Simulation summary

| crystal | symmetry | functional | effective mass of electrons [mₑ] |
|---|---|---|---|
| C5H7Cl2NO2 | P2_1/c | r2SCAN+rVV10 | 3.90 |
| Gd3Lu13O24 | C2 | r²SCAN | 0.51 |
| S4SnSr2 | Cmmm | r2SCAN+rVV10 | 0.33 |
| Br6CsInNa2 | R3 | r2SCAN+rVV10 | 0.82 |
| Al2CaGeO6 | R-3 | r²SCAN | 0.47 |
| Br3ClRb2Sn | Immm | r2SCAN+rVV10 | 0.20 |
| HoNa2S4Sb | P2/m | r²SCAN | 0.42 |
| CrPSe3 | P-1 | r2SCAN+rVV10 | 1.20 |
| La2MgZnSe5 | Cmc21 | r²SCAN | 0.85 |
| Li3Np3PaS8 | R-3m | r²SCAN | 0.72 |
| NaO3 | Imm2 | r²SCAN | 14.00 |
| HgLiS2Tl | C2/m | r2SCAN+rVV10 | 0.39 |
| Cs2Np3O12Pd | R-3m | r²SCAN | 6.20 |
| GeLi2PuSe4 | P2/m | r²SCAN | 8.50 |
| Ca2O6TiW | P-1 | r2SCAN+U | 0.76 |
| AlKO4Ti | P31c | r²SCAN | 0.98 |
| AlFO4S | C2/c | r²SCAN | 0.54 |
| HoN2Y | R-3m | r²SCAN | 0.21 |
| AsO6RbW | P312 | r²SCAN | 0.82 |
| BaAg2SiSeS3 | P1 | r²SCAN | 0.28 |
| Fe(SO4)2 | P1 | r2SCAN+U | 14.00 |
| CrGeIrO6 | P42nm | r2SCAN+U | 0.92 |
| Sr4N2BrCl | P2/m | r²SCAN | 0.58 |
| Cs2F5Y | P4/mmm | r²SCAN | 0.57 |
| H2S·2HF | P1 | r2SCAN+rVV10 | 0.55 |
| AgInGa2Br8 | P-3 | r2SCAN+rVV10 | 0.43 |
| KAgHfCl6 | P-31c | r2SCAN+rVV10 | 5.10 |
| sodium diuranate | C2/m | r²SCAN | 16.00 |
| Li4GeSiO6 | C2 | r²SCAN | 0.68 |
| Cl6Cs3K2Rb | C2/m | r2SCAN+rVV10 | 0.44 |
| Rb2S5Th2 | Cmce | r2SCAN+rVV10 | 0.80 |
| Ag2BaS3SiTe | P1 | r2SCAN+rVV10 | 0.48 |